When the band of the twist of CH2 bonded to C and N (mixed with the rock of CH3 bonded to C; the lower in wavenumber of 2 such; one mode per cell) at the reacting site after the step O-H* + Hf(NEtMe)4 → O-Hf(NEtMe)3* + HNEtMe on hydroxylated α-cristobalite SiO₂(101) (single silanols, 4.9 OH/nm²) (1.6 nm² cell) is calculated with r2SCAN+rVV10 (remark: the product may have lower forms), the relative contribution of the named vibration to the band is 74 %.
When the reaction C6H9* + H2 → hexyne + H* at a full inhibitor layer of 3-hexyne (bound by hexyne → C6H9* + ½ H2; 3.2 per nm²) on clean Ru(0001) (1.57 nm² cell) is calculated with RPBE//r2SCAN+rVV10 (remark: r2SCAN+rVV10 missed its lab check on layers' densities and losses), the ΔE_r for forming the adsorbed products from the non-interacting reactants is -0.63 eV, the overall energy change of reaction from isolated reactants to isolated products is -0.80 eV and the desorption energy of the gaseous by-product is -0.17 eV.
When the gas-phase reaction Ru(C6H6)(chd) → Ru(chd) + C6H6 (chd: 1,3-cyclohexadiene) is calculated with a collision-limit estimate on ωB97M(2)//PBE0-D3(BJ) with Lindemann falloff (remark: not checked against measurements; far from the other functionals), the upper-limit log10 k (k in s⁻¹) at 300 °C with 100 Pa of N₂ as bath gas is -13.4.
When the (Nᵢ–Si_Hf) defect complex in monoclinic hafnium(IV) oxide (charge 0, spin 1/2, about C1 symmetry, nucleus: O with 1 N at 1.33 Å and 2 Hf at 2.14 to 2.15 Å, 1.33 Å from the atom with the most spin) is calculated with DD-PBE0 on HSE06 geometries (remark: this charge is never the stable one; the sign means little, as η is near 1), the ¹⁷O quadrupole coupling constant is -10.9 MHz.